| formula | space group | method | enthalpy of formation [eV/atom] |
|---|---|---|---|
| MnGeTeO6 | P21 | r2SCAN+U+rVV10 | -1.63 |
| ZnMg$_{3}$Sr$_{2}$P$_{4}$ | P3m1 | LAK | -1.05 |
| Tc$_{3}$HfCu$_{3}$CaO$_{12}$ | P2$_{1}$/m | r2SCAN+U | -1.98 |
| InCo$_{3}$Sc$_{3}$Ge$_{2}$ | P$\bar{6}$2m | DFT-r2SCAN | -0.50 |
| ScC$_{3}$Bi$_{4}$ | P3 | r2SCAN+rVV10 | -0.18 |
| LiFe3Co3AsP3 | P-6m2 | DFT-r2SCAN | -0.38 |
| Au$_{3}$HSe$_{2}$O$_{8}$ | C2/m | DFT-r2SCAN | -0.46 |
| Si$_{2}$S$_{5}$ | P1 | r2SCAN+rVV10 | -0.63 |